DFT results

Compound  Case  Functional  Remark  ΔEB(Zn 1s, initial state) with respect to the pristine-film Zn average [eV]  Initial-state Zn 1s core-level shift (CLS) from the same atom's binding energy in the pristine structure [eV]
amorphous In-Ga-Zn oxide (In:Ga:Zn = 2:1:3)  Zn atom (bonded to 4 O; 3.73 Å from the defect) (the lower in shift of 2 such) at interstitial H (charge -1; as H on metal; nearest metals Ga at 1.6 Å, In at 1.9 Å, Zn at 2.7 Å, Zn at 3.0 Å and Ga at 3.2 Å)  DFT-r2SCAN  not checked against measurements; a learned potential made the glass; usually not the lowest form at this charge; without the cell's charged background, about 0.2 eV higher per unit of positive charge; with the core hole its sign may differ  -0.37  0.06
a-Ga-Zn-O (cation ratio Ga:Zn = 1:5)  Zn atom (bonded to 4 O; to 5 O without the defect; 2.35 Å from the defect) at an O vacancy (charge 0; the missing O was bonded to 4 Zn; nearest metals Zn at 1.6 Å, Zn at 1.7 Å, Zn at 1.9 Å, Zn at 2.4 Å and Zn at 3.1 Å)  DFT-r2SCAN  not checked against measurements; a learned potential made the glass; with the core hole its sign may differ  0.14  0.26
a-InGaZnO (In:Ga:Zn = 3:2:1)  Zn atom (bonded to 4 O; 3.80 Å from the defect) at an O vacancy holding one H (charge -1; as H on metal; the missing O was bonded to 2 In, 1 Ga and 1 Zn; nearest metals Ga at 2.1 Å, In at 2.1 Å, Zn at 2.5 Å, In at 2.5 Å and In at 3.6 Å)  DFT-r2SCAN  not checked against measurements; a learned potential made the glass; metals trap two of the electrons, and in HSE06 such forms are almost never as stable as charge +1; includes a lasting rearrangement of the glass; without the cell's charged background, about 0.2 eV higher per unit of positive charge; with the core hole its sign may differ  0.12  0.02
a-Ga-Zn-O (cation ratio Ga:Zn = 1:1)  Zn atom (bonded to 4 O; 3.76 Å from the defect) at interstitial H (charge +1; as a hydroxyl; nearest metals Zn at 2.5 Å, Ga at 2.5 Å, Zn at 2.5 Å, Zn at 2.6 Å and Ga at 2.8 Å)  DFT-r2SCAN  not checked against measurements; a learned potential made the glass; includes a lasting rearrangement of the glass; without the cell's charged background, about 0.2 eV higher per unit of positive charge; with the core hole its sign may differ  -0.51  0.10